{"compound": "orthorhombic Ca2RhPdP2", "space_group": "Pmc21", "method": "DFT (r2SCAN)", "mean interband ε2 from 800 to 2500 nm": 10}
{"compound": "monoclinic Ba2Np3Se8", "space_group": "C2/m", "method": "r2SCAN+rVV10", "volume [Å³/atom]": 34.2}